Calculations on the point defect Mo_{Hf} in Ta2Hf2CN3 (space group P-6m2) (1 out of 8) with DFT (r2SCAN) yield a density of states N(E) averaged over approximately EF ± 0.4 eV of 0.293 states/eV per atom.

With DFT (PBEsol), we obtain for IrCo2Ni (space group P3m1) (remark: doubtful) a density of states N(E) averaged over approximately EF ± 0.4 eV of 1.232 states/eV per atom and a spin polarisation of the electronic states near the Fermi level of -27.62 %.

With DFT (PBE), we obtain for Cd substituting for Pb in MgAu2PbSn2 (space group R3m) (1 in 4) a density of states N(E) averaged over approximately EF ± 0.4 eV of 0.386 states/eV per atom.

Calculations on TaWN2 (space group Pmm2) with rSCAN yield a density of states N(E) averaged over approximately EF ± 0.4 eV of 0.373 states/eV per atom.

With SCAN, we obtain for the neutral point defect V_{Ge} in A15 Nb3Ge (32-site supercell) a density of states N(E) averaged over approximately EF ± 0.4 eV of 1.020 states/eV per atom.

Calculations on AlGa3As4 (space group Pm-3m) with DFT (PBEsol) yield a density of states N(E) averaged over approximately EF ± 0.4 eV of 0.480 states/eV per atom.

Calculations on HfNbN2 (space group P4/mmm) with LAK (remark: doubtful) yield a density of states N(E) averaged over approximately EF ± 0.4 eV of 0.416 states/eV per atom.

Calculations on the point defect Cu_{Co} in PdCoSi4 (space group P4/mmm) (25% Cu substitution) with DFT (PBEsol) yield a density of states N(E) averaged over approximately EF ± 0.4 eV of 0.294 states/eV per atom.

With PBE+D3(BJ), we obtain for β-AuSe (space group C2/m) a density of states N(E) averaged over approximately EF ± 0.4 eV of 0.192 states/eV per atom.

Calculations on a neutral N vacancy in Hf2CN (space group P4/mmm) (32-atom cell) with DFT (PBE) yield a density of states N(E) averaged over approximately EF ± 0.4 eV of 0.228 states/eV per atom.

Calculations on the neutral point defect V_{Nb} in NbTaMo2 (space group I4/mmm) (-3% biaxial strain in the (001) plane, 32-atom supercell) with DFT (PBEsol) yield a density of states N(E) averaged over approximately EF ± 0.4 eV of 0.725 states/eV per atom.

With DFT (PBEsol), we obtain for Ga substituting for Si (next to 4 Si) in Si3C (space group P-4m2) (under +1.2% of biaxial strain in the (001) plane, 1 in 24) a density of states N(E) averaged over approximately EF ± 0.4 eV of 0.184 states/eV per atom.

With DFT (PBEsol), we obtain for the neutral point defect Fe_{i} in Fe (space group Fm-3m) (27-site supercell) (remark: doubtful: the cells may be in different spin or electronic states, so their differences needn't come from the stated change) a density of states N(E) averaged over approximately EF ± 0.4 eV of 1.348 states/eV per atom, a spin polarisation of the electronic states near the Fermi level of -4.91 %, a M_tot per cell of 4.428 μB and a largest local spin magnetic moment μ_spin of 1.809 μB.

Calculations on Si3Ge2C7 (space group Cm) with DFT (LDA) yield a density of states N(E) averaged over approximately EF ± 0.4 eV of 0.124 states/eV per atom.

Calculations on the neutral point defect V_{Al} (next to 2 Al, 4 Ga and 6 Ti) in TiGaAl (space group I41md) (24-site supercell) with DFT (PBEsol) (remark: doubtful: the average over energy may be far from the value at the Fermi level itself, and can even change the other way) yield a density of states N(E) averaged over approximately EF ± 0.4 eV of 0.482 states/eV per atom.

With DFT (PBE), we obtain for the neutral point defect V_{Si} in TaSiAs (space group P4/nmm) (24-site supercell) a density of states N(E) averaged over approximately EF ± 0.4 eV of 0.328 states/eV per atom.